When antipolar orthorhombic HfO2 (space group Pbca) with substitutional lanthanum at 6.25% of cation sites, charge-compensating vacancies at 1.56% of O sites and uncompensated vacancies at another 3.12% of O sites (fully relaxed Hf30La2O61 supercell, one special quasi-random structure) is calculated with DFT (PBEsol) (remark: not checked against measurements), the total energy difference with respect to the polar Pca2_1 polymorph is -13.5 meV per formula unit.
When antipolar orthorhombic (Pbca) Hf0.25Zr0.75O2 doped with 6.25 cat.% Gd, charge-compensated by oxygen vacancies on 1.56% of the O sites (fully relaxed Zr23Hf7Gd2O63 supercell, one special quasi-random structure) is calculated with DFT (PBEsol) (remark: not checked against measurements), the total energy difference with respect to the polar Pca2_1 polymorph is -8.3 meV per formula unit.